Relaxed structures from a DFT study of Ni on Si's site at the C core of the 90° Shockley partial in SiC (F-43m)

They can include metastable forms and reference structures, such as a clean host or a free molecule. Learned potentials proposed many of the starting structures, and made any amorphous part.

The defect in the dipole's cell (C288NiSi287, charge +2, net moment 2 μB), relaxed in r2SCAN:
576
Lattice="15.0888 -15.1411 0.0158 16.9147 15.1411 -0.0209 0 0 12.3218" pbc="T T T"
C 8.445 -7.88 0.01
Si 15.61 -7.253 0.006
C 15.646 -5.362 0.007
C 20.924 -5.385 0.009
Si 22.695 -4.796 0.022
Si 6.601 -4.701 0.008
Si 17.433 -4.735 0.006
C 22.743 -2.909 0.024
C 27.832 -2.899 0.014
C 6.526 -2.806 0.004
C 12.193 -2.821 0.003
C 17.542 -2.844 0.006
Si 2.876 -2.2 0.008
Si 14.034 -2.197 0.006
Si 19.342 -2.224 -0.001
C 2.622 -0.31 0.026
C 14.293 -0.312 0.008
Si 0.81 0.324 0
Si 16.099 0.326 -0.001
Si 6.047 0.367 0.021
C 16.279 2.213 0.002
C 11.066 2.346 -0.005
Si 18.083 2.843 -0.002
Si 23.55 2.758 0.031
Si 12.825 2.904 0.002
C 18.155 4.733 0.001
C 23.555 4.686 0.012
C 12.864 4.768 0.007
Si 25.356 5.337 -0.008
Si 14.629 5.381 0.004
Si 19.951 5.352 0.003
C 9.339 7.244 0
C 19.968 7.25 0
C 14.634 7.259 0.007
Si 11.102 7.857 0.021
Si 16.4 7.889 0
Si 21.756 7.883 0.002
C 11.076 9.724 0.049
C 16.361 9.777 -0.004
C 21.732 9.786 -0.007
Si 12.822 10.363 0.009
Si 18.127 10.408 -0.009
C 18.03 12.299 -0.017
Si 14.465 12.912 -0.015
Si 10.925 0.505 0.125
Si 24.492 -2.312 0.165
C 25.09 -0.434 0.553
Si 8.799 0.511 1.182
C 26.529 -0.468 1.317
C 13.056 -12.932 1.54
Si 14.819 -12.292 1.546
C 14.74 -10.405 1.546
C 20.032 -10.369 1.532
Si 11.143 -9.797 1.545
Si 16.507 -9.77 1.546
C 11.133 -7.883 1.543
C 16.491 -7.885 1.546
C 21.775 -7.883 1.541
Si 12.933 -7.252 1.546
Si 18.261 -7.254 1.546
C 12.967 -5.35 1.547
C 18.291 -5.372 1.547
C 7.55 -5.302 1.544
Si 9.367 -4.667 1.508
Si 14.773 -4.729 1.547
C 20.148 -2.876 1.548
C 14.88 -2.835 1.55
C 9.408 -2.734 1.453
Si 11.332 -2.157 1.528
Si 16.698 -2.205 1.543
C 22.22 -0.411 1.52
C 16.945 -0.318 1.532
Si 18.776 0.311 1.508
Si 30.173 0.318 1.509
C 3.262 2.228 1.532
C 13.645 2.224 1.543
C 18.967 2.197 1.532
C 8.448 2.319 1.47
Si 26.302 2.744 1.524
Si 20.802 2.797 1.532
Si 4.981 2.906 1.515
Si 15.426 2.854 1.542
Si 10.202 2.951 1.529
C 15.494 4.739 1.543
C 20.852 4.701 1.54
C 26.252 4.676 1.527
C 10.219 4.797 1.54
Si 6.696 5.402 1.51
Si 11.989 5.386 1.546
Si 17.275 5.369 1.541
C 22.67 7.244 1.543
C 17.29 7.26 1.54
Si 13.746 7.877 1.548
Si 19.071 7.888 1.538
C 13.709 9.756 1.549
C 19.04 9.785 1.534
Si 15.461 10.397 1.536
Si 20.82 10.425 1.532
C 15.367 12.285 1.523
Si 17.109 12.93 1.521
C 16.888 14.822 1.515
Si 23.544 -7.295 1.552
Si 7.546 -7.236 1.554
C 23.537 -5.445 1.562
Si 20.065 -4.764 1.55
Si 25.281 -4.833 1.622
C 3.825 -2.817 1.553
Si 21.928 -2.302 1.564
Si 26.945 -2.32 1.561
Si 5.609 -2.153 1.566
C 5.336 -0.263 1.61
C 11.738 -0.296 1.589
Si 3.475 0.345 1.56
Si 13.498 0.337 1.559
C 24.426 2.131 1.586
Si 22.658 5.319 1.555
C 11.986 7.25 1.558
C 25.24 -2.974 1.706
Ni 24.064 0.193 2.004
C 9.09 -0.278 2.913
Si 8.595 -2.114 3.027
C 29.272 -0.333 3.008
Si 21.376 0.26 3.033
Si 27.408 0.279 2.975
Si 7.58 2.952 3.019
C 7.58 4.801 3.046
C 15.717 -12.927 3.086
Si 17.465 -12.284 3.09
C 12.053 -10.42 3.084
C 17.396 -10.403 3.086
Si 13.838 -9.78 3.085
Si 19.149 -9.762 3.082
C 8.443 -7.89 3.09
C 13.824 -7.886 3.085
C 19.13 -7.891 3.085
Si 15.608 -7.256 3.085
Si 20.893 -7.28 3.084
Si 10.238 -7.234 3.081
C 15.645 -5.366 3.086
C 20.899 -5.423 3.091
C 10.257 -5.304 3.07
Si 22.663 -4.86 3.099
Si 12.081 -4.706 3.086
Si 17.429 -4.738 3.086
Si 6.652 -4.647 3.09
C 22.661 -3.034 3.104
C 27.837 -2.892 3.1
C 12.162 -2.804 3.096
C 17.534 -2.849 3.084
C 6.647 -2.674 3.09
Si 2.867 -2.202 3.086
Si 14.023 -2.192 3.091
Si 19.322 -2.229 3.083
C 2.627 -0.309 3.085
C 14.291 -0.307 3.11
C 19.567 -0.341 3.064
Si 0.822 0.324 3.068
Si 16.107 0.326 3.086
Si 10.867 0.355 3.098
C 21.666 2.14 3.101
C 11.015 2.241 3.063
C 16.285 2.213 3.079
C 27.248 2.167 3.051
C 5.826 2.346 3.067
Si 18.088 2.841 3.074
Si 29.042 2.825 3.054
Si 12.791 2.861 3.079
C 12.845 4.74 3.085
C 18.16 4.734 3.078
C 23.559 4.652 3.105
Si 25.357 5.322 3.077
Si 9.343 5.402 3.076
Si 14.619 5.367 3.083
Si 19.958 5.354 3.079
C 14.627 7.248 3.085
C 9.337 7.255 3.085
C 19.978 7.26 3.076
Si 11.104 7.853 3.102
Si 16.396 7.883 3.08
Si 21.772 7.897 3.079
C 11.083 9.712 3.126
C 16.358 9.772 3.075
C 21.763 9.823 3.072
Si 12.823 10.363 3.093
Si 18.123 10.405 3.071
C 18.025 12.295 3.062
Si 14.461 12.918 3.054
Si 6.001 0.501 3.199
Si 23.536 2.698 3.161
Si 24.332 -2.357 3.256
C 23.722 -0.566 3.932
Si 8.119 0.516 4.268
C 22.282 -0.524 4.475
C 26.715 -0.378 4.543
C 13.04 -12.937 4.617
Si 14.811 -12.298 4.624
C 14.735 -10.41 4.626
C 20.031 -10.366 4.631
Si 11.152 -9.781 4.625
Si 16.504 -9.774 4.626
C 11.14 -7.875 4.62
C 16.487 -7.889 4.626
C 21.777 -7.882 4.625
Si 18.256 -7.259 4.625
Si 23.545 -7.287 4.642
Si 7.545 -7.239 4.631
Si 12.936 -7.249 4.624
C 12.97 -5.352 4.622
C 18.282 -5.38 4.628
C 7.549 -5.307 4.629
Si 20.052 -4.779 4.629
Si 9.364 -4.67 4.623
Si 14.774 -4.731 4.625
C 20.119 -2.904 4.631
C 3.809 -2.833 4.62
C 14.882 -2.84 4.626
C 9.401 -2.737 4.622
Si 21.88 -2.362 4.63
Si 26.955 -2.269 4.632
Si 5.58 -2.156 4.626
Si 16.695 -2.206 4.624
C 16.939 -0.32 4.622
Si 3.421 0.339 4.64
Si 13.442 0.344 4.648
Si 18.745 0.315 4.608
Si 30.154 0.312 4.569
C 3.257 2.228 4.619
C 13.635 2.224 4.622
C 18.95 2.202 4.618
C 8.439 2.32 4.555
Si 20.774 2.814 4.622
Si 26.342 2.808 4.625
Si 4.979 2.91 4.621
Si 10.196 2.909 4.6
Si 15.424 2.85 4.619
C 15.492 4.737 4.622
C 20.842 4.712 4.622
C 26.28 4.707 4.614
C 10.215 4.77 4.611
Si 22.65 5.322 4.636
Si 6.698 5.4 4.597
Si 11.983 5.376 4.627
Si 17.275 5.366 4.619
C 11.984 7.243 4.638
C 22.668 7.245 4.619
C 17.289 7.256 4.619
Si 13.746 7.871 4.627
Si 19.07 7.884 4.617
C 13.712 9.747 4.626
C 19.037 9.779 4.611
Si 15.461 10.397 4.614
Si 20.815 10.416 4.61
C 15.365 12.288 4.599
Si 17.109 12.93 4.599
C 16.888 14.824 4.58
C 23.541 -5.432 4.65
Si 25.292 -4.824 4.682
C 25.267 -2.959 4.736
Si 11.295 -2.158 4.652
C 5.182 -0.287 4.677
C 11.576 -0.271 4.694
C 24.556 2.127 4.726
Si 24.99 0.265 4.999
C 7.825 -0.288 5.981
Si 8.322 -2.148 6.099
C 19.62 -0.341 6.117
C 29.359 -0.338 6.121
Si 21.478 0.255 6.086
Si 27.568 0.264 6.081
C 21.684 2.15 6.14
C 5.874 2.255 6.146
Si 29.046 2.832 6.148
Si 7.586 2.938 6.107
C 7.579 4.79 6.131
C 18.03 12.298 6.143
Si 14.469 12.908 6.141
C 15.711 -12.927 6.166
Si 17.459 -12.284 6.17
C 12.055 -10.415 6.166
C 17.396 -10.399 6.167
Si 13.838 -9.777 6.168
Si 19.147 -9.744 6.164
C 8.443 -7.885 6.172
C 13.823 -7.883 6.166
C 19.136 -7.872 6.165
Si 15.607 -7.255 6.167
Si 20.904 -7.258 6.166
Si 10.241 -7.242 6.162
C 15.642 -5.364 6.168
C 20.925 -5.385 6.172
C 10.271 -5.329 6.15
Si 22.696 -4.794 6.19
Si 6.601 -4.702 6.168
Si 12.09 -4.717 6.163
Si 17.428 -4.737 6.168
C 22.749 -2.906 6.194
C 27.84 -2.913 6.166
C 6.526 -2.807 6.165
C 12.192 -2.823 6.163
C 17.531 -2.847 6.167
Si 2.875 -2.201 6.168
Si 14.032 -2.199 6.166
Si 19.325 -2.226 6.164
C 2.623 -0.311 6.186
C 14.29 -0.313 6.167
Si 0.811 0.323 6.159
Si 16.094 0.325 6.156
Si 6.046 0.366 6.182
C 16.278 2.212 6.161
C 27.266 2.157 6.156
C 11.067 2.345 6.155
Si 18.08 2.843 6.157
Si 23.536 2.753 6.218
Si 12.825 2.903 6.162
C 18.154 4.732 6.161
C 23.55 4.674 6.179
C 12.864 4.768 6.167
Si 25.352 5.329 6.158
Si 9.344 5.389 6.151
Si 14.629 5.381 6.164
Si 19.95 5.352 6.162
C 9.339 7.242 6.161
C 19.967 7.25 6.159
C 14.634 7.259 6.167
Si 11.101 7.856 6.18
Si 16.4 7.889 6.16
Si 21.757 7.88 6.16
C 11.076 9.723 6.207
C 16.361 9.776 6.155
C 21.732 9.784 6.151
Si 12.825 10.358 6.166
Si 18.127 10.407 6.151
Si 24.517 -2.32 6.337
Si 10.926 0.504 6.287
C 25.067 -0.499 6.792
Si 8.801 0.511 7.342
C 26.593 -0.492 7.48
C 9.408 -2.733 7.614
C 8.449 2.318 7.631
C 13.054 -12.934 7.7
Si 14.817 -12.294 7.707
C 14.74 -10.406 7.706
C 20.032 -10.369 7.693
Si 11.133 -9.802 7.708
Si 16.507 -9.771 7.707
C 11.131 -7.886 7.705
C 16.491 -7.885 7.706
C 21.776 -7.883 7.702
Si 12.93 -7.253 7.707
Si 18.26 -7.252 7.706
Si 23.545 -7.295 7.714
Si 7.545 -7.233 7.714
C 12.965 -5.352 7.709
C 18.29 -5.371 7.707
C 23.541 -5.446 7.724
C 7.55 -5.3 7.705
Si 20.063 -4.757 7.711
Si 9.367 -4.666 7.669
Si 14.771 -4.73 7.709
C 20.145 -2.872 7.707
C 3.824 -2.817 7.713
C 14.876 -2.836 7.712
Si 21.917 -2.277 7.723
Si 26.965 -2.329 7.717
Si 5.609 -2.153 7.726
Si 11.333 -2.157 7.689
Si 16.692 -2.205 7.706
C 22.167 -0.387 7.664
C 16.932 -0.318 7.694
Si 3.474 0.344 7.722
Si 13.5 0.336 7.721
Si 18.753 0.311 7.671
Si 30.176 0.314 7.668
C 3.262 2.228 7.693
C 13.646 2.224 7.704
C 18.958 2.198 7.693
Si 26.27 2.732 7.703
Si 20.79 2.806 7.697
Si 4.981 2.906 7.676
Si 15.427 2.853 7.704
Si 10.202 2.951 7.69
C 15.494 4.739 7.704
C 20.846 4.708 7.701
C 26.245 4.667 7.692
C 10.219 4.796 7.702
Si 22.653 5.329 7.718
Si 6.696 5.402 7.671
Si 11.989 5.386 7.707
Si 17.275 5.369 7.702
C 11.986 7.25 7.718
C 17.289 7.26 7.701
C 22.668 7.25 7.702
Si 13.746 7.877 7.708
Si 19.071 7.889 7.698
C 13.71 9.754 7.71
C 19.04 9.786 7.694
Si 15.461 10.396 7.696
Si 20.82 10.425 7.692
C 15.368 12.283 7.683
Si 17.109 12.929 7.682
C 16.891 14.821 7.675
Si 25.289 -4.836 7.788
C 5.335 -0.263 7.771
C 11.74 -0.296 7.751
C 24.382 2.109 7.804
C 25.262 -2.993 7.877
Si 23.912 0.239 8.033
C 9.091 -0.278 9.073
Si 27.41 0.272 9.115
C 15.717 -12.927 9.246
C 12.054 -10.419 9.244
C 17.396 -10.403 9.247
Si 13.837 -9.78 9.245
Si 19.149 -9.76 9.242
C 13.825 -7.885 9.246
C 19.132 -7.889 9.245
Si 15.608 -7.256 9.246
Si 20.894 -7.275 9.244
Si 10.238 -7.23 9.241
C 15.645 -5.365 9.247
C 20.902 -5.418 9.249
C 10.257 -5.302 9.231
Si 12.081 -4.705 9.248
Si 17.43 -4.736 9.247
C 17.533 -2.848 9.246
Si 2.866 -2.203 9.247
Si 19.322 -2.225 9.244
Si 8.596 -2.113 9.188
C 2.626 -0.31 9.247
C 19.549 -0.336 9.226
C 29.28 -0.334 9.169
Si 0.82 0.324 9.231
Si 21.34 0.27 9.192
C 11.015 2.241 9.225
C 16.285 2.213 9.243
C 27.249 2.168 9.213
C 5.826 2.346 9.228
Si 18.087 2.842 9.239
Si 29.039 2.824 9.213
Si 12.792 2.861 9.24
Si 7.58 2.952 9.179
C 12.845 4.74 9.246
C 18.159 4.734 9.24
C 7.58 4.801 9.207
Si 25.353 5.334 9.237
Si 9.343 5.402 9.237
Si 14.619 5.367 9.245
Si 19.956 5.357 9.241
C 14.627 7.249 9.247
C 9.338 7.254 9.246
C 19.977 7.263 9.238
Si 16.395 7.884 9.242
Si 21.771 7.903 9.239
C 16.357 9.772 9.238
C 21.763 9.827 9.232
Si 18.123 10.405 9.233
C 18.024 12.296 9.224
Si 14.465 12.918 9.216
Si 17.465 -12.284 9.251
C 8.443 -7.882 9.251
Si 22.667 -4.847 9.256
Si 6.652 -4.644 9.251
C 22.675 -3.02 9.255
C 27.845 -2.899 9.265
C 12.163 -2.803 9.258
C 6.647 -2.673 9.25
Si 14.024 -2.192 9.254
C 14.293 -0.307 9.274
Si 16.108 0.326 9.253
Si 10.868 0.355 9.259
C 21.66 2.157 9.257
Si 23.53 2.771 9.325
C 23.546 4.687 9.277
Si 11.105 7.852 9.265
C 11.087 9.706 9.293
Si 12.825 10.361 9.257
Si 24.353 -2.344 9.424
Si 6.001 0.501 9.36
C 23.845 -0.51 9.885
Si 8.119 0.516 10.428
C 22.319 -0.502 10.572
C 26.736 -0.371 10.702
Si 30.148 0.313 10.731
C 8.439 2.321 10.716
C 16.885 14.824 10.745
C 13.043 -12.936 10.776
Si 14.813 -12.298 10.784
C 14.737 -10.408 10.786
C 20.031 -10.365 10.791
Si 11.155 -9.774 10.783
Si 16.505 -9.773 10.787
C 11.143 -7.869 10.78
C 16.489 -7.887 10.787
C 21.778 -7.88 10.785
Si 18.258 -7.256 10.785
Si 23.546 -7.284 10.8
Si 7.544 -7.233 10.792
Si 12.938 -7.246 10.784
C 18.286 -5.376 10.787
C 23.543 -5.428 10.808
C 7.55 -5.302 10.791
C 12.972 -5.349 10.783
Si 20.058 -4.769 10.787
Si 25.296 -4.82 10.847
Si 9.365 -4.667 10.784
Si 14.776 -4.729 10.786
C 20.134 -2.894 10.786
C 3.809 -2.832 10.782
C 14.886 -2.838 10.788
C 9.402 -2.735 10.783
Si 21.901 -2.33 10.774
Si 26.957 -2.264 10.791
Si 5.58 -2.156 10.787
Si 11.296 -2.157 10.813
Si 16.7 -2.205 10.787
C 5.182 -0.287 10.839
C 16.947 -0.318 10.792
Si 3.421 0.34 10.801
Si 13.443 0.345 10.811
Si 18.758 0.316 10.777
C 3.257 2.229 10.78
C 13.635 2.225 10.785
C 18.954 2.203 10.783
Si 20.778 2.818 10.782
Si 26.347 2.824 10.778
Si 4.979 2.911 10.782
Si 10.196 2.909 10.76
Si 15.425 2.851 10.782
C 15.492 4.737 10.784
C 20.842 4.717 10.786
C 26.284 4.72 10.772
C 10.215 4.771 10.772
Si 22.647 5.344 10.797
Si 6.698 5.402 10.757
Si 11.984 5.376 10.789
Si 17.275 5.366 10.781
C 11.985 7.242 10.801
C 17.289 7.256 10.781
C 22.665 7.259 10.785
Si 13.746 7.872 10.79
Si 19.07 7.885 10.779
C 13.712 9.749 10.792
C 19.037 9.779 10.773
Si 15.46 10.399 10.777
Si 20.815 10.417 10.772
C 15.364 12.29 10.765
Si 17.108 12.931 10.762
C 25.271 -2.958 10.904
C 11.576 -0.27 10.855
C 24.563 2.159 10.867
Si 24.992 0.298 11.068
C 7.826 -0.287 12.142
Si 21.574 0.26 12.223
Si 27.556 0.29 12.235
C 15.712 -12.926 12.328
Si 17.46 -12.283 12.331
C 12.06 -10.409 12.325
C 17.396 -10.398 12.328
Si 13.842 -9.774 12.327
Si 19.148 -9.744 12.324
C 13.826 -7.88 12.327
C 19.137 -7.872 12.326
Si 20.904 -7.258 12.325
Si 10.244 -7.239 12.321
C 10.273 -5.327 12.311
Si 12.091 -4.715 12.323
Si 8.322 -2.148 12.26
C 19.665 -0.342 12.285
C 29.344 -0.334 12.293
C 21.705 2.154 12.298
C 27.279 2.174 12.307
C 5.874 2.256 12.306
Si 29.057 2.84 12.304
Si 7.586 2.939 12.267
C 7.579 4.79 12.292
Si 9.344 5.39 12.311
